Computed values

We ran DFT (PBEsol) on BaTiO3 perovskite (2 Ta_Ti + 1 Ba vacancy per 8 f.u.) (minimum-energy configuration among those sampled, fully optimized, Cm symmetry, a ≤ b ≤ c in pseudocubic notation) (remark: not checked against measurements; the cell is polar, so this may be a frozen ferroelectric's response; includes local shifts around the defects) and found that its ionic polarisation using formal charges is 16.9 μC/cm2.